We ran r²SCAN on Si in #194 (hexagonal-diamond structure, in shear on (10-10) along [-12-10], other stresses relaxed) (remark: not checked against measurements) and found that its engineering shear strain γ at the ideal shear strength is 24.5 %. When BeSe in F-43m (in shear on (111) along [-1-12], other stresses relaxed) is calculated with GGA-PBEsol (remark: not checked against measurements), the engineering shear strain γ at the ideal shear strength is 31.5 %.